Simulation summary

With r²SCAN, we obtain for a Zn atom (bonded to 4 O; 2.50 Å from the defect) at interstitial H (charge -1; as a hydroxyl; nearest metals Zn at 2.5 Å, Zn at 2.6 Å, Zn at 2.7 Å, Zn at 2.8 Å and Zn at 2.9 Å) in amorphous In-Zn oxide (In:Zn = 1:2) (remark: not checked against measurements; a learned potential made the glass; it may ionize in a larger cell; metals trap two of the electrons, and in HSE06 such forms are almost never as stable as charge +1; includes a lasting rearrangement of the glass; without the cell's charged background, about 0.2 eV higher per unit of positive charge; with the core hole its sign may differ) a Zn 1s BE shift (initial state only) vs. mean Zn BE of the defect-free film of 0.65 eV and an initial-state contribution to the Zn 1s binding energy shift, referenced to the same atom with no defect present of 0.11 eV.
Calculations on a Zn atom (bonded to 4 O; 3.58 Å from the defect) at interstitial H (charge -1; as a hydroxyl; nearest metals Zn at 2.4 Å, Zn at 2.5 Å, Ga at 2.6 Å, Ga at 2.7 Å and Zn at 2.7 Å) in a-Ga-Zn-O (cation ratio Ga:Zn = 1:1) with r²SCAN (remark: not checked against measurements; a learned potential made the glass; metals trap two of the electrons; includes a lasting rearrangement of the glass; without the cell's charged background, about 0.2 eV higher per unit of positive charge; with the core hole its sign may differ) yield a Zn 1s BE shift (initial state only) vs. mean Zn BE of the defect-free film of 0.20 eV and an initial-state contribution to the Zn 1s binding energy shift, referenced to the same atom with no defect present of 0.01 eV.
With r²SCAN, we obtain for a Zn atom (bonded to 4 O; 3.71 Å from the defect) at an O vacancy holding one H (charge -1; as H on metal; the missing O was bonded to 2 Ga and 2 Zn; nearest metals Zn at 1.8 Å, Zn at 2.2 Å, Ga at 2.7 Å, Ga at 3.1 Å and Ga at 3.4 Å) in amorphous In-Ga-Zn oxide (In:Ga:Zn = 1:3:6) (remark: not checked against measurements; a learned potential made the glass; it may ionize in a larger cell; metals trap two of the electrons, and in HSE06 such forms are almost never as stable as charge +1; without the cell's charged background, about 0.2 eV higher per unit of positive charge; with the core hole its sign may differ) a Zn 1s BE shift (initial state only) vs. mean Zn BE of the defect-free film of -0.27 eV and an initial-state contribution to the Zn 1s binding energy shift, referenced to the same atom with no defect present of -0.12 eV.
With r²SCAN, we obtain for a Zn atom (bonded to 4 O; 3.94 Å from the defect) at an O vacancy (charge 0; the missing O was bonded to 1 Ga and 3 Zn; nearest metals Zn at 1.4 Å, Zn at 1.8 Å, Zn at 1.9 Å, Ga at 3.0 Å and Zn at 3.4 Å) in amorphous Ga-Zn oxide (Ga:Zn = 1:5) (remark: not checked against measurements; a learned potential made the glass; includes a lasting rearrangement of the glass; with the core hole its sign may differ) a Zn 1s BE shift (initial state only) vs. mean Zn BE of the defect-free film of 0.15 eV and an initial-state contribution to the Zn 1s binding energy shift, referenced to the same atom with no defect present of -0.15 eV.
With r²SCAN, we obtain for a Zn atom (bonded to 5 O; 3.52 Å from the defect) at interstitial H (charge +1; as a hydroxyl; nearest metals In at 2.4 Å, Zn at 2.4 Å, Zn at 2.5 Å, Zn at 2.6 Å and Zn at 2.7 Å) in amorphous In-Ga-Zn-O (In:Ga:Zn = 2:1:3) (remark: not checked against measurements; a learned potential made the glass; without the cell's charged background, about 0.2 eV higher per unit of positive charge; with the core hole its sign may differ) a Zn 1s BE shift (initial state only) vs. mean Zn BE of the defect-free film of -0.48 eV and an initial-state contribution to the Zn 1s binding energy shift, referenced to the same atom with no defect present of 0.04 eV.
With r²SCAN, we obtain for a Zn atom (bonded to 4 O; 3.54 Å from the defect) at an O vacancy holding one H (charge -1; as H on metal; the missing O was bonded to 1 In, 1 Ga and 1 Zn; nearest metals Ga at 1.8 Å, Zn at 1.9 Å, Zn at 2.5 Å, In at 2.7 Å and Ga at 3.6 Å) in amorphous In-Ga-Zn-O (In:Ga:Zn = 2:1:2) (remark: not checked against measurements; a learned potential made the glass; it may ionize in a larger cell; metals trap two of the electrons, and in HSE06 such forms are almost never as stable as charge +1; without the cell's charged background, about 0.2 eV higher per unit of positive charge; with the core hole its sign may differ) a Zn 1s BE shift (initial state only) vs. mean Zn BE of the defect-free film of -0.10 eV and an initial-state contribution to the Zn 1s binding energy shift, referenced to the same atom with no defect present of 0.01 eV.
With r²SCAN, we obtain for a Zn atom (neighbours O at 2.00, 2.05, 2.06 and 2.07 Å; H at 1.71 Å; nearest metal In at 3.08 Å; 1.71 Å from the defect) at an O vacancy with one H 2.9 Å away (charge -1; as H on metal; the missing O was bonded to 1 In, 1 Ga and 2 Zn; the metals nearest to the vacant site are Ga at 1.7 Å, In at 1.9 Å, Zn at 2.2 Å, Zn at 2.3 Å and In at 3.6 Å) in amorphous In-Ga-Zn-O (In:Ga:Zn = 3:2:1) (remark: not checked against measurements; a learned potential made the glass; it may ionize in a larger cell; metals trap two of the electrons, and in HSE06 such forms are almost never as stable as charge +1; without the cell's charged background, about 0.2 eV higher per unit of positive charge; with the core hole its sign may differ) a Zn 1s BE shift (initial state only) vs. mean Zn BE of the defect-free film of -0.04 eV and an initial-state contribution to the Zn 1s binding energy shift, referenced to the same atom with no defect present of -0.12 eV.
With r²SCAN, we obtain for a Zn atom (bonded to 4 O; 3.99 Å from the defect) at an O vacancy (charge 0; the missing O was bonded to 2 In and 1 Zn; nearest metals In at 1.5 Å, In at 1.9 Å, Zn at 2.1 Å, Zn at 3.6 Å and In at 3.6 Å) in a-In-Zn-O (cation ratio In:Zn = 2:1) (remark: not checked against measurements; a learned potential made the glass; includes a lasting rearrangement of the glass; with the core hole its sign may differ) a Zn 1s BE shift (initial state only) vs. mean Zn BE of the defect-free film of 0.10 eV and an initial-state contribution to the Zn 1s binding energy shift, referenced to the same atom with no defect present of 0.02 eV.
With r²SCAN, we obtain for a Zn atom (bonded to 4 O; 3.33 Å from the defect) at an O vacancy (charge 0; the missing O was bonded to 1 Ga and 2 Zn; nearest metals Ga at 1.5 Å, Zn at 1.5 Å, Zn at 1.9 Å, Ga at 3.0 Å and Zn at 3.3 Å) in a-Ga-Zn-O (cation ratio Ga:Zn = 1:2) (remark: not checked against measurements; a learned potential made the glass; with the core hole its sign may differ) a Zn 1s BE shift (initial state only) vs. mean Zn BE of the defect-free film of 0.01 eV and an initial-state contribution to the Zn 1s binding energy shift, referenced to the same atom with no defect present of -0.07 eV.
Calculations on a Zn atom (bonded to 4 O; 3.33 Å from the defect) at an O vacancy (charge +2; the missing O was bonded to 2 In and 2 Zn; nearest metals Zn at 2.2 Å, Zn at 2.2 Å, Ga at 2.7 Å, In at 2.8 Å and In at 2.9 Å) in amorphous In-Ga-Zn-O (In:Ga:Zn = 1:1:4) with r²SCAN (remark: not checked against measurements; a learned potential made the glass; without the cell's charged background, about 0.2 eV higher per unit of positive charge; with the core hole its sign may differ) yield a Zn 1s BE shift (initial state only) vs. mean Zn BE of the defect-free film of 0.02 eV and an initial-state contribution to the Zn 1s binding energy shift, referenced to the same atom with no defect present of 0.09 eV.
With r²SCAN, we obtain for a Zn atom (bonded to 5 O; 2.37 Å from the defect) at interstitial H (charge +1; as a hydroxyl; nearest metals Ga at 2.3 Å, Zn at 2.4 Å, Zn at 2.8 Å, Ga at 3.0 Å and Ga at 3.3 Å) in a-Ga-Zn-O (cation ratio Ga:Zn = 5:1) (remark: not checked against measurements; a learned potential made the glass; without the cell's charged background, about 0.2 eV higher per unit of positive charge; with the core hole its sign may differ) a Zn 1s BE shift (initial state only) vs. mean Zn BE of the defect-free film of 0.16 eV and an initial-state contribution to the Zn 1s binding energy shift, referenced to the same atom with no defect present of 0.18 eV.
With r²SCAN, we obtain for a Zn atom (bonded to 4 O; 3.79 Å from the defect) at interstitial H (charge -1; as H on metal; nearest metals Zn at 1.7 Å, Zn at 1.7 Å, Zn at 1.7 Å, Zn at 3.3 Å and Zn at 3.4 Å) in amorphous In-Zn oxide (In:Zn = 1:5) (remark: not checked against measurements; a learned potential made the glass; usually not the lowest form at this charge; without the cell's charged background, about 0.2 eV higher per unit of positive charge; with the core hole its sign may differ) a Zn 1s BE shift (initial state only) vs. mean Zn BE of the defect-free film of -0.01 eV and an initial-state contribution to the Zn 1s binding energy shift, referenced to the same atom with no defect present of 0.02 eV.
Calculations on a Zn atom (with a share of the trapped electrons; neighbours O at 1.94, 2.08 and 2.32 Å; H at 1.75 Å; nearest metal Ga at 2.53 Å; 1.33 Å from the defect) at an O vacancy holding one H (charge -1; as H on metal; the missing O was bonded to 1 In, 1 Ga and 2 Zn; nearest metals Zn at 1.3 Å, Ga at 1.9 Å, Zn at 1.9 Å, In at 2.6 Å and Ga at 3.2 Å) in InGaZnO4 quenched into the amorphous state at 3 K ps⁻¹ with r²SCAN (remark: not checked against measurements; a learned potential made the glass; it may ionize in a larger cell; metals trap two of the electrons, and in HSE06 such forms are almost never as stable as charge +1; without the cell's charged background, about 0.2 eV higher per unit of positive charge; with the core hole its sign may differ) yield a Zn 1s BE shift (initial state only) vs. mean Zn BE of the defect-free film of 0.93 eV and an initial-state contribution to the Zn 1s binding energy shift, referenced to the same atom with no defect present of 0.79 eV.
With r²SCAN, we obtain for a Zn atom (bonded to 4 O; 3.25 Å from the defect) at an O vacancy holding one H (charge +1; as H on metal; the missing O was bonded to 3 In; nearest metals In at 2.0 Å, In at 2.1 Å, In at 2.4 Å, Ga at 3.1 Å and Zn at 3.3 Å) in amorphous In-Ga-Zn oxide (In:Ga:Zn = 2:3:1) (remark: not checked against measurements; a learned potential made the glass; without the cell's charged background, about 0.2 eV higher per unit of positive charge; with the core hole its sign may differ) a Zn 1s BE shift (initial state only) vs. mean Zn BE of the defect-free film of 0.23 eV and an initial-state contribution to the Zn 1s binding energy shift, referenced to the same atom with no defect present of 0.02 eV.